Computed values

* LiCePo2 in #166: r2SCAN+rVV10 theoretical Eg 0.98 eV
* RbTl2NpF8 in #119: HSE06 theoretical Eg 2.26 eV
* PbTcCl6 in #12: HSE06 theoretical Eg 2.82 eV
* Li6MgSn2 in Pnnm: HSE06 theoretical Eg 0.00 eV
* CuC10N3H9Cl2 in #5: HSE06 theoretical Eg 2.35 eV
* TlMn3Br8 in R-3m: r2SCAN+U+rVV10 theoretical Eg 0.00 eV
* NiPt3 in #187: HSE06 theoretical Eg 0.00 eV
* AgFeBr5 in C2/c: HSE06 theoretical Eg 0.54 eV
* C8H14O4 in #14: HSE06 theoretical Eg 6.98 eV
* Ba4Mn3TiO12 in #166: r2SCAN+U theoretical Eg 2.49 eV
* Ni3OF5 in #10: HSE06 theoretical Eg 2.40 eV
* Rb2NiPdCl6 in #225: HSE06 theoretical Eg 1.60 eV
* TaRu3 in P63/mmc: r2SCAN theoretical Eg 0.00 eV
* Rb2CoF4 in #139: HSE06 theoretical Eg 5.08 eV
* NaV2Se3S in #6: HSE06 theoretical Eg 0.30 eV
* Li4Y3BiS8 in #166: HSE06 theoretical Eg 2.82 eV